At the DFT (PBEsol) level, Mn₉Si₂Ge (space group P-3m1) shows a total magnetic moment per atom of 1.21 μ_B/atom. According to r²SCAN+rVV10, Al₅N₄P (space group I-4m2) has an average DOS within approximately ±0.4 eV of the Fermi level of 0.047 states/eV per atom. At the vdW-DF2 level, Mo₂V₂Se₇Te (space group Cm) shows an average DOS within approximately ±0.4 eV of the Fermi level of 0.263 states/eV per atom, a spin polarisation near the Fermi level of -29.08 % and a largest on-site spin moment of 0.951 μB. At the MS-PBEl level, a Br substitutional on Cl (next to 5 Ag and 1 Na) in NaAg₂Cl₃ (space group I4/mmm) (1 out of 15) shows a ΔE_sub of 0.19 eV. At the PBEsol+DMFT level, Co substituting for Cu in Ti4Cu2O (space group Fd-3m) (1 in 8) shows a largest long-lived d-shell local moment in the paramagnetic state of 0.437 μB and a maximum instantaneous local moment of a d shell of 1.689 μB. At the PET-OMAD-S (machine-learned potential) level, the (001) surface of NbGe (space group P213) (12.7 Å film) shows an E_surf of 1.92 J/m^2. At the r2SCAN meta-GGA level, a neutral Ir vacancy in Ca2IrRh3 (space group R-3m) (24-atom cell) shows a mean radial shift ⟨Δr⟩ of the defect's first neighbours (negative if inward) of 0.046 Å and a maximum host-atom displacement of 0.087 Å. According to DFT (PBEsol), Sc₄RuCo (space group I422) has a bulk modulus B of 98 GPa. According to r2SCAN meta-GGA, BaAl₂Ga₂O₇ (space group P6₃/m) has a Debye temperature ΘD from the average sound velocity of 575.0 K. According to HSE03, the (101) facet of LaCoSb₂ (space group P4/nmm) (slab thickness = 8.0 Å) (remark: doubtful: it includes the strain energy of another functional's geometry) has an E_surf of 0.75 J/m^2. At the DFT (PBEsol) level, the (110) facet of MgSc₂Hf (space group P4/mmm) (slab thickness = 9.0 Å) shows an average DOS within approximately ±0.2 eV of the Fermi level of 1.279 states/eV per atom. According to PET-OMAD-S (machine-learned potential), CaCuPd₃Zn₂ (space group Fmm2) has a polycrystalline transverse sound velocity of 1.994 km/s and a Debye temperature ΘD from the average sound velocity of 268.0 K. At the r2SCAN meta-GGA level, KRb₃Te₂Br₈I₄ (space group Pm) shows a me* of 0.51 m₀. At the HSE06 hybrid DFT level, the (11-20) facet of PdPtGe (space group P3m1) (slab thickness = 6.1 Å) (remark: doubtful: it includes the strain energy of another functional's geometry) shows an E_surf of 1.41 J/m^2. At the PET-OMAD-S (machine-learned potential) level, a Pb substitutional on In (site 2 of 2) in ordered MgIn₀.₈Ga₀.₂ (space group P4/mmm) (1 out of 16) shows a ΔE_sub of 0.17 eV. At the r2SCAN meta-GGA level, Bi substituting for W in WPbO4 (space group P213) (1 in 4) (remark: doubtful) shows a lattice parameter a of 7.325 Å, an average distance from the dopant site to its 4 nearest neighbors of 2.027 Å and a relative change in mean atomic volume of -2.304 %.